DFT results

crystal	space group	theory	result	lab value
cinnabar-type HgSe	P3$_{2}$21	r2SCAN+rVV10, averaged at 300 K	mean hole mass 1.47 mₑ	HgSe (zinc blende, F-43m): hole mass 0.78 m_e (single value)
Dion–Jacobson layered perovskite CsLaNb$_{2}$O$_{7}$	-	a calculation of effective masses (r2SCAN on HSE06's structure, without spin-orbit coupling)	mean hole mass 3.06 mₑ; density-of-states mass of the electrons 1.37 mₑ; electron mass in the lightest direction 0.38 mₑ; electrons' distance to the next band at their edge 0.05 eV; density-of-states mass of the holes 6.05 mₑ; hole mass in the lightest direction 2.05 mₑ	-
LiS$_{2}$Sc	R$\bar{3}$m	a calculation of effective masses (r2SCAN on HSE06's structure, without spin-orbit coupling)	mean hole mass 0.77 mₑ; density-of-states mass of the electrons 1.61 mₑ; electron mass in the lightest direction 0.55 mₑ; electron mass in the heaviest direction 0.79 mₑ; electrons' distance to the next band at their edge 2.09 eV; density-of-states mass of the holes 2.03 mₑ	-
As$_{2}$Mg$_{2}$Zn	P3m1	a calculation of effective masses (r2SCAN on HSE06's structure, without spin-orbit coupling)	mean hole mass 0.38 mₑ; density-of-states mass of the electrons 0.83 mₑ; electron mass in the lightest direction 0.23 mₑ; electron mass in the heaviest direction 0.23 mₑ; electrons' distance to the next band at their edge 1.42 eV; density-of-states mass of the holes 0.67 mₑ	-